DFT results

According to r²SCAN, the Ru-Cu-Rh-Al compound Ru₆CuRhAl₁₆ (C2/m) (+3% biaxial strain parallel to (001)) has a maximum first-shell bond length around copper of 3.271 Å and a strain component in the direction normal to (001) of -2.590 %.
According to rev-vdW-DF2, TiMoS₂Te₂ (P3m1) has a V/N of 22.2 Å3/atom.